LAK on r2SCAN geometries predicts that a Zn atom (bonded to 4 O; 2.98 Å from the defect) at an O vacancy with one H 2.7 Å away (charge -1; as H on metal; the missing O was bonded to 1 In, 1 Ga and 1 Zn; the metals nearest to the vacant site are In at 1.3 Å, Ga at 1.6 Å, Zn at 2.7 Å, In at 3.1 Å and Ga at 3.4 Å) in InGaZnO4 (amorphous, quench rate = 270 K/ps) (remark: such values missed their lab check; a learned potential made the glass; metals trap two of the electrons, and in HSE06 such forms are almost never as stable as charge +1) has a quadrupole coupling C_Q of ⁶⁷Zn of -23.7 MHz.
r²SCAN gives Ca diffusion via vacancies in TaC in Fm-3m, no. 225 (substituting for Ta, as a complex with a vacant Ta site) (remark: not checked against measurements; a saddle isn't fully relaxed; activation energies built on it missed their lab check) a migration barrier (in all three dimensions) of 5.43 eV and a top of the highest hop in which the guest moves (above the lowest guest-vacancy pair) of 4.27 eV.
binary-encounter-Bethe (BEB) theory on G0W0 levels//ωB97X-D3(BJ) gives gaseous Ti(NEtMe)4 (name: tetrakis(ethylmethylamido)titanium) (remark: not checked against measurements) a total electron-impact ionization cross section at 50 eV of 49.6 Å², a total electron-impact ionization cross section at 70 eV of 52.2 Å², a total electron-impact ionization cross section at 100 eV of 50.6 Å², a total electron-impact ionization cross section at 200 eV of 39.9 Å², a total electron-impact ionization cross section at 500 eV of 23.3 Å² and a total electron-impact ionization cross section at 1000 eV of 14.1 Å².
GGA-PBEsol predicts that Co in P63/mmc (under a constant hydrostatic tension of 2 GPa, in shear on (0001) along [1-100], other stresses relaxed, stress and strain counted from the hydrostatic state) has a stiffness of the softest long-wavelength acoustic wave (at 8.8% shear strain) of 27.9 GPa.
HSE gives substitutional Al on an In site near the amorphous Al2O3/amorphous In3GaZn2O8 interface (layer: amorphous Al2O3, distance from interface 1: 0.1 Å, bonded atoms: 5 O) (remark: one site in one model) a net spin moment (charge state +1) of 1 μB, a length of the Al atom's shortest bond, to O (charge state +1) of 1.800 Å, an intrinsic atomic orbital (IAO) charge of the Al atom (charge state +1) of 1.26 e and a largest Hirshfeld spin of one atom, on O (charge state +1) of 0.70 μB.
r2SCAN on r2SCAN+rVV10 geometries gives one Kr atom in hydrogenated a-Si containing 10 atomic percent hydrogen (represented by H12Si108) (lowest-energy interstitial site of one cell, centre 2.83 Å from the nearest pristine host atom, shortest contact with the host Kr···Si 3.01 Å) (remark: not checked against measurements; a learned potential made the glass) a solution energy (from the free gas, negative if bound) of 1.19 eV.
rev-vdW-DF2 predicts that an ordered monolayer of the alcohol C18H38O (R-OH → RO* + H*, R = octadecyl, H* on a surface anion) on pristine (100) face of MgO (3.25 molecules/nm², 2 per cell) (remark: this kind of calculation missed its lab check; protons moved, so the layer isn't quite the equation's product) has a monolayer thickness (from the uncoated surface's top atom to the molecules', not counting H) of 15.1 Å.
r2SCAN on HSE06 geometries gives substitutional Be on the Al site next to substitutional Y on the Al site (Be_{Al}–Y_{Al}) in AlN (charge 0, spin 1/2, about C1 symmetry, nucleus: Al with 4 N at 1.85 to 1.92 Å, 1.92 Å from the atom with the most spin) a quadrupole coupling eQVzz/h of ²⁷Al of -5.42 MHz and a net spin on the atom (in its Voronoi cell) of -0.004 electrons.
GGA-PBEsol gives boundary diffusion of the substitutional-Mg/Ru-site-vacancy pair along the Σ3 (112) symmetric tilt boundary with [1-10] tilt axis in CsCl-type RuAl (remark: not checked against measurements) a migration barrier (along [1-10]) of 2.69 eV, a migration barrier (along [11-1]) of 3.75 eV, a migration barrier in the easiest direction minus the bulk's of 0.23 eV and a migration barrier in the easiest direction minus the bulk's, plus the segregation energy of -0.75 eV.
r²SCAN predicts that the substitutional Mn-Ru pair (both on Cu sites) in Cu in Fm-3m, no. 225 (108-atom host supercell) (remark: not checked against measurements; only an order of magnitude, with no vibrational entropy) has a log10 of the equilibrium pairing constant (the pairs' concentration over the product of the lone atoms', all per host atom, in dilute solution at 100 °C) of 3.9 and a log10 of the equilibrium pairing constant (the pairs' concentration over the product of the lone atoms', all per host atom, in dilute solution at 400 °C) of 2.7.
RPBE on r2SCAN geometries predicts that Zr-for-Ta substitution in amorphous Ta50Si20N30 (site-averaged) (remark: not checked against measurements; a learned potential made the glass) has a substitution energy (against bulk Zr and bulk Ta) of -0.80 eV.
r²SCAN gives an O atom (bonded to 2 In and 2 Ga; to 1 In and 2 Ga without the defect; 3.36 Å from the defect) at interstitial H (charge +1; as a hydroxyl; nearest metals Ga at 2.5 Å, In at 2.6 Å, Ga at 2.7 Å, Ga at 2.8 Å and In at 3.2 Å) in indium gallium oxide (amorphous, 1 In per 2 Ga) (remark: not checked against measurements; a learned potential made the glass; without the cell's charged background, about 0.2 eV higher per unit of positive charge; with the core hole its sign may differ) an initial-state O 1s binding-energy shift (relative to its element's mean in the defect-free film) of 0.38 eV and an initial-state O 1s binding-energy shift (relative to the same atom without the defect) of 0.17 eV.
ωB97M-V/SMD//B3LYP-D4 predicts that the aqueous etch step in which H2O cleaves the Si-Si bond of Si(OH)3-Si(SiH3)(GeH3)2 (cluster model of SiGe) (extra explicit H2O: 3, medium: pure water, mechanism: associative) (remark: this method missed its lab check; in ωB97M-V/SMD it lies below a neighboring minimum, so is no barrier from that side) has a Gibbs energy of the third transition state relative to the separated reactants (H transfer, 25 °C) of 42.3 kJ/mol.
r2SCAN+rVV10 gives the reaction Si-O + HBr → Si-Br + H-O of one molecule with one Si-O bond in amorphous La2Si2O7 (at one 1.66 Å bond picked for a low transition state, with the attacked Si bonded to 4 O, and the leaving O to 2 Si at an angle of 123° to the bond) (remark: a learned potential made the glass; other bonds change too; the molecule is no longer intact at the start) a zero-point correction to the energy of the molecule beside the bond before it reacts (relative to the free gas and the empty glass) of 0.12 eV.
ωB97X-D3(BJ) predicts that the gas-phase reaction Ni(CH2CHCH2)2 + SiH3N(CH3)2 → Ni(CH2CHCH2)(N(CH3)2) + SiH3CH2CHCH2 has a Ni-C distance (reacting bond in the first reactant) of 1.97 Å, a Ni-C Mayer bond order (reacting bond in the first reactant) of 1.75, a Hirshfeld charge on the Ni in the first reactant of 0.10 e, a Si-N distance (reacting bond in the second reactant) of 1.72 Å, a Si-N Mayer bond order (reacting bond in the second reactant) of 1.11 and a Hirshfeld charge on the Si in the second reactant of 0.34 e.
GGA-PBEsol gives BaO:Ca (rock salt, 1 Ca_Ba in 16 f.u.) (stress-free R3m crystal, a ≤ b ≤ c along the pseudocubic cell edges) (remark: not checked against measurements) a lattice constant a of 5.458 Å, a lattice constant b of 5.458 Å, a lattice constant c of 5.458 Å and a volume per formula unit of 40.65 Å³.